Simulation summary

An H atom (of a hydroxyl; nearest O at 0.974 and 1.89 Å; its O has In at 2.17 Å (which has 5 O), In at 2.32 Å (6 O), In at 2.34 Å (6 O)) at interstitial H (charge +1; as a hydroxyl; nearest metals Zn at 2.4 Å, In at 2.4 Å, In at 2.7 Å, In at 2.8 Å and In at 3.0 Å) in amorphous InGaZnO_x (In/Ga/Zn molar ratio 4/2/3) was studied in HSE06 on r2SCAN geometries (remark: such values missed their lab check, which had only other elements; a learned potential made the glass), where its quadrupole coupling C_Q of ²H equals 0.266 MHz and its field-gradient asymmetry η equals 0.07.
Within r²SCAN, Si on Ti's site in Ti2N [P42/mnm] (rich limits set by the pure elements or spontaneous vacancies, ignoring other compounds) (remark: not checked against measurements) is found to have a solution energy (Ti-rich, Si from bulk Si) of 3.40 eV and a solution energy (N-rich, Si from bulk Si) of 1.20 eV.
the electron-attachment-induced cleavage of vapor-phase CrO2Cl2 into neutral CrO2Cl and the atomic chlorine anion was studied in PBE0-D3(BJ)//ωB97X-D3(BJ) (remark: not checked against measurements; the double hybrid and the other functionals disagree), where its thermochemical threshold energy at 0 K equals -0.61 eV.
V_C–V_C in 4H-SiC (both on k sites of C, spin moment 1 μB in charge state -1 and 0 μB in charge state -2) was studied in r²SCAN (remark: this method missed its lab check), where its transition level above valence band (-1/-2) equals 2.42 eV and its transition level below conduction band (-1/-2) equals 0.19 eV.
near-interface regular Si-Si bond in Si4O5N2 on Si(001) (1.0 Å into the Si from interface 1, total charge +1, reaction: among the atoms of Si-H-Si, a step that breaks Si-H and Si-H and forms Si-Si and O-H) was studied in r2SCAN + transition-state theory with a kT/h prefactor (remark: one path at one site in one model; a more direct path may be much lower; not checked against measurements), where its log10 of the zero-point-corrected forward rate per second (at 125 °C) equals -11.1 and its log10 of the zero-point-corrected forward rate per second (at 400 °C) equals -1.1.
the reaction CH3CH(CH3)NC(CH3)(O)NCH(CH3)CH3* → iPr-amd* + O* on Co(0001) (iPr-amd: N,N'-diisopropylacetamidinate) was studied in rev-vdW-DF2 (remark: not checked against measurements), where its reaction energy (each species adsorbed separately) equals -1.48 eV.
Within r2SCAN+rVV10, Si_Te in free-standing monolayer 2H-MoTe2 (remark: not checked against measurements) is found to have a formation energy when neutral (from diamond-structure Si and solid Te) of 1.58 eV.
An O atom (bonded to C and Ga) of gaseous isopropoxodimethylgallium (GaMe2(OiPr)) (single molecule in vacuum) was studied in r2SCAN ΔSCF on r2SCAN+rVV10 geometries (remark: its lab check passed, but lacked some of these elements), where its core-level O 1s binding energy (from the vacuum level, calibrated to one measured line) equals 536.43 eV, its core-level O 1s binding-energy shift (relative to O bonded to 2 H in gaseous H2O) equals -3.47 eV, its initial-state part of the O 1s shift (relative to O bonded to 2 H in gaseous H2O) equals -1.00 eV and its final-state (screening) part of the O 1s shift (relative to O bonded to 2 H in gaseous H2O) equals -2.47 eV.
HCl adsorbed on fluorinated anatase TiO2(001), with 4.7 terminal F per nm² (coverage 0.78 × 10¹⁴ cm⁻², molecular state) was studied in rev-vdW-DF2//r2SCAN+rVV10 (remark: not checked against measurements; the real surface's reconstruction is left out), where its adsorption energy (negative if bound) equals -0.32 eV.
Within scalar-relativistic MP2, an isolated pair of neutral K and Hg atoms (lowest electronic state found, relative to the separate atoms) (remark: not checked against measurements) is found to have an interaction energy (1 Å apart) of 169.4 eV, an interaction energy (1.1 Å apart) of 112.4 eV, an interaction energy (1.2 Å apart) of 76.04 eV, an interaction energy (1.3 Å apart) of 52.17 eV, an interaction energy (1.4 Å apart) of 36.29 eV and an interaction energy (1.5 Å apart) of 25.63 eV.
Within PBEsol + a wind-force scattering model, a single Zr self-diffusion hop by the vacancy mechanism in Al3Zr intermetallic [I4/mmm] (D0_23, d = 4 Å, Δ(x, y, z) = (0, -1, 0) in fractional coordinates) (remark: the same calculation in r2SCAN missed its lab check; may depend on the cell's size; the crystal distorts easily, so it may depend on the cell; another atom leaves its site on the way; its sign is often wrong in transition metals; the jump passes through an intermediate minimum) is found to have an electron-wind coefficient K, the wind's effective charge times the resistivity (negative if pushed along the electron flow) (current along the jump) of -346 μΩ cm.
Within r2SCAN-D4//ωB97X-D3(BJ), the gas-phase dissociative ionization e⁻ + SiH3(OEt) → SiH3 + OEt⁺ (rearranged) + 2 e⁻ (remark: not checked against measurements) is found to have a thermochemical threshold energy at 0 K of 10.77 eV.